First-principles data

crystal & space group & system & method & remark & result \\
\hline
ordered Ga$_{0.875}$Al$_{0.125}$As & F$\bar{4}$3m, No. 216 & Zn$_{\mathrm{i}}$ center, chemically ordered alloy & r²SCAN & this charge state isn't settled & Bader charge of the Zn atom in charge state 0 0.04 e \\
HfZrO4 & P-1 & Zn on Hf's site, an ordered alloy & r²SCAN & this charge state isn't settled & Bader charge of the Zn atom in charge state +2 1.42 e; Bader charge of the Zn atom in charge state +1 1.39 e \\